First-principles data

orthorhombic WMoGeSi₃ [Amm2, No. 38], (0 1 0)-oriented surface, 9.1 Å film by DFT (PBEsol) => mean distance to the nearest neighbour 2.535 Å, distance between the film's outermost nuclei 7.261 Å, shortest distance between two atoms 2.498 Å
NbSiAs, (100)-cut slab, about 10 Å thick, with Sn for the outermost As by DFT (PBEsol) => mean distance to the nearest neighbour 2.581 Å, height between the outermost atoms 9.110 Å, distance from a replaced site to the nearest atom of the rest of the film 2.867 Å
MnFe6 [C2/m], (001) surface, 5.6 Å film by DFT (PBE) => mean distance to the nearest neighbour 2.470 Å, distance between the film's outermost nuclei 4.912 Å, shortest distance between two atoms 2.470 Å
tetragonal ThSbTe [P4/nmm, No. 129], (1 0 0)-oriented surface, 10.9 Å film by DFT (r2SCAN) => mean distance to the nearest neighbour 3.186 Å, distance between the film's outermost nuclei 9.410 Å, shortest distance between two atoms 3.126 Å
α-LiBi, (1 1 0)-oriented surface, 14.1 Å film by DFT (PBEsol) => mean distance to the nearest neighbour 3.075 Å, distance between the film's outermost nuclei 11.60 Å, shortest distance between two atoms 3.034 Å
TiAl₂, (001)-cut slab, about 12 Å thick, with Pt for the outermost Al by DFT (PBEsol) => mean distance to the nearest neighbour 2.672 Å, height between the outermost atoms 10.11 Å, distance from a replaced site to the nearest atom of the rest of the film 2.583 Å
WN, (101̄0)-cut slab, about 8 Å thick, with Ta for the outermost W by DFT (PBE) => mean distance to the nearest neighbour 2.008 Å, height between the outermost atoms 6.166 Å, distance from a replaced site to the nearest atom of the rest of the film 1.998 Å
L12 LaPd₃ [Pm3̄m, No. 221], (1 1 1)-oriented surface, 12.2 Å film by DFT (PBE) => mean distance to the nearest neighbour 2.927 Å, distance between the film's outermost nuclei 10.02 Å, shortest distance between two atoms 2.894 Å
tetragonal ScAlN₂ [I4₁/amd, No. 141], (0 0 1)-oriented surface, 8.4 Å film by DFT (PBEsol) => mean distance to the nearest neighbour 2.046 Å, distance between the film's outermost nuclei 6.451 Å, shortest distance between two atoms 1.913 Å
wurtzite MgO, (101̄0)-oriented surface, 11.4 Å film by DFT (PBEsol) => mean distance to the nearest neighbour 1.935 Å, distance between the film's outermost nuclei 9.389 Å, shortest distance between two atoms 1.886 Å
tetragonal MgGeP₂ [I4̄2d, No. 122], (1 1 0)-oriented surface, 4.1 Å film by DFT (PBE) => mean distance to the nearest neighbour 2.298 Å, distance between the film's outermost nuclei 2.986 Å, shortest distance between two atoms 2.220 Å
chalcopyrite CuInSe₂, (1 1 0)-oriented surface, 8.2 Å film by DFT (PBEsol) => mean distance to the nearest neighbour 2.404 Å, distance between the film's outermost nuclei 6.654 Å, shortest distance between two atoms 2.308 Å
AlN, (112̄0)-oriented surface, 9.4 Å film by DFT (PBEsol) => mean distance to the nearest neighbour 1.844 Å, distance between the film's outermost nuclei 7.776 Å, shortest distance between two atoms 1.792 Å
cubic TaNb₃ [Fm3̄m, No. 225], (1 1 0)-oriented surface, 11.6 Å film by DFT (PBEsol) => mean distance to the nearest neighbour 2.770 Å, distance between the film's outermost nuclei 9.086 Å, shortest distance between two atoms 2.747 Å
omega-Ti, (0001)-oriented surface, 13.0 Å film by DFT (PBEsol) => mean distance to the nearest neighbour 2.666 Å, distance between the film's outermost nuclei 10.87 Å, shortest distance between two atoms 2.602 Å
TiO₂(B), (1 1 0)-oriented surface, 3.6 Å film by DFT (PBEsol) => mean distance to the nearest neighbour 1.815 Å, distance between the film's outermost nuclei 2.943 Å, shortest distance between two atoms 1.782 Å
rock-salt PbSe, (0 0 1)-oriented surface, 12.5 Å film by DFT (r2SCAN) => mean distance to the nearest neighbour 2.855 Å, distance between the film's outermost nuclei 9.120 Å, shortest distance between two atoms 2.845 Å
L11 NiCu [R-3m], (10-10) surface, 4.2 Å film by DFT-LDA => mean distance to the nearest neighbour 2.338 Å, distance between the film's outermost nuclei 3.247 Å, shortest distance between two atoms 2.314 Å
trigonal VSiC₂ [P3m1, No. 156], (112̄0)-oriented surface, 4.7 Å film by DFT (PBEsol) => mean distance to the nearest neighbour 1.847 Å, distance between the film's outermost nuclei 3.333 Å, shortest distance between two atoms 1.799 Å
rhombohedral CuCrAsBr [R3m, No. 160], (112̄0)-oriented surface, 7.4 Å film by DFT (PBE) => mean distance to the nearest neighbour 2.403 Å, distance between the film's outermost nuclei 6.409 Å, shortest distance between two atoms 2.371 Å
orthorhombic MnCoPd₂ [Pmmm, No. 47], (1 1 0)-oriented surface, 4.4 Å film by DFT (PBE) => mean distance to the nearest neighbour 2.550 Å, distance between the film's outermost nuclei 2.320 Å, shortest distance between two atoms 2.416 Å
Te-I, (101̄1)-oriented surface, 9.5 Å film by DFT (PBEsol) (remark: doubtful) => mean distance to the nearest neighbour 2.888 Å, shortest distance between two atoms 2.864 Å
Ni2GeSi [Pmm2], (110) surface, 4.5 Å film by DFT (PBEsol) => mean distance to the nearest neighbour 2.333 Å, distance between the film's outermost nuclei 2.647 Å, shortest distance between two atoms 2.300 Å
tetragonal Fe₂Co₂PtNi [P4/mmm, No. 123], (1 1 0)-oriented surface, 8.2 Å film by DFT (PBE) => mean distance to the nearest neighbour 2.421 Å, distance between the film's outermost nuclei 6.427 Å, shortest distance between two atoms 2.367 Å
orthorhombic GdYGe₂ [Amm2, No. 38], (0 1 0)-oriented surface, 4.3 Å film by DFT (PBEsol) => mean distance to the nearest neighbour 2.731 Å, distance between the film's outermost nuclei 3.708 Å, shortest distance between two atoms 2.562 Å
tetragonal Lu₂Pd₂In [P4/mbm, No. 127], (1 0 0)-oriented surface, 7.6 Å film by DFT (r2SCAN) => mean distance to the nearest neighbour 2.819 Å, distance between the film's outermost nuclei 6.034 Å, shortest distance between two atoms 2.746 Å
NiZnAl4 [I422], (100) surface, 6.0 Å film by DFT (r2SCAN) => mean distance to the nearest neighbour 2.389 Å, distance between the film's outermost nuclei 4.712 Å, shortest distance between two atoms 2.365 Å
monoclinic Rb₄PdPtC₄ [C2/m, No. 12], (0 1 0)-oriented surface, 10.7 Å film by DFT (PBEsol) => mean distance to the nearest neighbour 2.076 Å, distance between the film's outermost nuclei 8.142 Å, shortest distance between two atoms 1.271 Å
hexagonal close-packed Zr, (112̄0)-oriented surface, 8.1 Å film by DFT (PBE) => mean distance to the nearest neighbour 3.045 Å, distance between the film's outermost nuclei 6.149 Å, shortest distance between two atoms 3.037 Å
monoclinic Fe₂Ni₃ [C2/m, No. 12], (1 0 0)-oriented surface, 10.6 Å film by DFT-LDA => mean distance to the nearest neighbour 2.380 Å, distance between the film's outermost nuclei 9.607 Å, shortest distance between two atoms 2.354 Å
InAs, (1 1 0)-oriented surface, 17.2 Å film by DFT (PBEsol) => mean distance to the nearest neighbour 2.625 Å, distance between the film's outermost nuclei 15.61 Å, shortest distance between two atoms 2.609 Å
hexagonal NbSSe [P6₃mc, No. 186], 2D sheet, 2 layers by PBE+D3(BJ) => mean distance to the nearest neighbour 2.511 Å, height between the outermost atoms 9.416 Å, mean spacing of the layers 6.170 Å